Calculated properties

NaLaTa2O6 in P4/mmm (+2% biaxial strain in the (110) plane) was studied in PET-OMAD-S (machine-learned potential), where its elastic strain energy equals 7.630 meV atom⁻¹ and its average of the two in-plane principal stresses (tension taken as positive) equals 4.351 GPa.

MgO in Fm-3m (+2.4% biaxial strain in the (001) plane, other dimensions held) was studied in rigid-ion Morse (force field), where its elastic strain energy equals 12.38 meV atom⁻¹ and its average of the two in-plane principal stresses (tension taken as positive) equals 8.049 GPa.

Within DFT (r2SCAN), La1 O1 S1 in Cmce (-2.25% (001) biaxial strain) is found to have an elastic strain energy of 11.09 meV atom⁻¹ and an average of the two in-plane principal stresses (tension taken as positive) of -4.051 GPa.

Within PBE+D3(BJ), demicheleite-(Br) (bismuth sulfobromide) in Pnma (biaxially strained by -4.5% in the (100) plane, cell otherwise fixed) is found to have an elastic strain energy of 30.62 meV atom⁻¹ and an average of the two in-plane principal stresses (tension taken as positive) of -4.675 GPa.

Within PET-OMat-S+D3(BJ) (machine-learned potential), ordered In0.5Ga0.5As in P3m1 (+1.5% (11-20) biaxial strain) is found to have an elastic strain energy of 4.327 meV atom⁻¹ and an average of the two in-plane principal stresses (tension taken as positive) of 1.718 GPa.

TaVMoSi6 in P2 (+2.4% biaxial strain in the (001) plane, other dimensions held) was studied in PET-OMat-S (machine-learned potential), where its elastic strain energy equals 22.73 meV atom⁻¹ and its average of the two in-plane principal stresses (tension taken as positive) equals 10.46 GPa.

Within CHGNet 0.3.0 (machine-learned potential), Co3 Fe1 Mn1 Ni3 in P4mm ([001] axis strained uniaxially by +1.5%) is found to have an elastic strain energy of 0.402 meV atom⁻¹ and a uniaxial stress (+ tensile, − compressive) of 0.800 GPa.

Ba2 O6 Pb1 Ti1 in Pmm2 (-3.6% strain along the [100] axis, no transverse cell relaxation) was studied in DFT (r2SCAN), where its elastic strain energy equals 17.62 meV atom⁻¹ and its uniaxial stress (+ tensile, − compressive) equals -10.84 GPa.

rhombohedral Sb in R-3m (+2.4% biaxial strain in the (0001) plane) was studied in DFT (r2SCAN), where its elastic strain energy equals 11.11 meV atom⁻¹ and its average of the two in-plane principal stresses (tension taken as positive) equals 2.278 GPa.

Hg1 In1 in R-3m (biaxially strained by -2.25% in the (0001) plane, cell otherwise fixed) was studied in PET-OMAD-S (machine-learned potential), where its elastic strain energy equals 7.574 meV atom⁻¹ and its average of the two in-plane principal stresses (tension taken as positive) equals -2.210 GPa.

Within MACE-MPA-0 (machine-learned potential), Co1 Ir1 Si2 in P21 ([001] axis strained uniaxially by +2.4%) is found to have an elastic strain energy of 3.904 meV atom⁻¹ and a uniaxial stress (+ tensile, − compressive) of 4.160 GPa.

Within SevenNet-l3i5+D3(BJ) (machine-learned potential), Se8 Sn3 Zr1 in P-3m1 ([1-100] axis strained uniaxially by -1.5%) is found to have an elastic strain energy of 1.186 meV atom⁻¹ and a uniaxial stress (+ tensile, − compressive) of -0.976 GPa.